First-principles data

Compound  Symmetry  Case  Method  Remark  Result  experimental value
AlSc₂N₃  #164  -  LAK  -  lowest Γ-point phonon frequency excluding acoustic modes (imaginary reported as negative) 179.5 cm-1  -
Fe2CoNi  P4/mmm  -  PET-OMat-S (machine-learned potential)  without LO-TO splitting  highest-frequency Γ mode without LO–TO splitting 264 cm-1  -
ordered Hg₀.₈Zn₀.₂S  #119  -  Stillinger-Weber (force field)  without LO-TO splitting  highest-frequency Γ mode without LO–TO splitting 430 cm-1  -
Fe₃Ni₃AlSb  #38  +1.5% biaxial strain parallel to (001), zero out-of-plane strain  SevenNet-l3i5 (machine-learned potential)  -  strain energy 5.637 meV atom⁻¹; mean in-plane stress (negative in compression) 4.621 GPa  -
ordered Ti₀.₇₅Zr₀.₂₅O₂  #115  -  DFT (LDA)  -  conduction-band effective mass 0.73 m0  -
6H-SiC  P63mc  +4.5% biaxial strain in the (0001) plane  WC  -  directionally averaged hole effective mass (harmonic mean) 0.515 m0  unstrained SiC (6H, P63mc): hole mass 1 m_e
antiperovskite MgCNi₃  -  -  PET-OMat-S (machine-learned potential)  -  E_form -0.16 eV per atom  -
TaNiSi  #62  -  DFT-PBE  -  largest local spin magnetic moment μ_spin 0.000 μ_B  -